DFT results

We ran hybrid DFT (HSE06) on As1 Hg1 P1 (space group R3m) (remark: doubtful: it relaxed to a cell whose proportions differ from the given one's by over 8%) and found that its bulk elastic modulus is 19 GPa.

When Ge3 Ni2 Pd1 Pt1 Si1 (space group Pm) (ε_[001] = -0.8%, uniaxial) is calculated with rSCAN, the calculated band-gap energy is 0.00 eV.

When As1 Bi1 S1 (space group Pnma) is calculated with r²SCAN+D3(BJ), the DOS within ~0.4 eV of E_F is 0.069 states/eV per atom.

We ran DFT (PBEsol) on Co1 V7 (space group Im-3m) and found that its average volume per atom is 12.4 Å3/atom.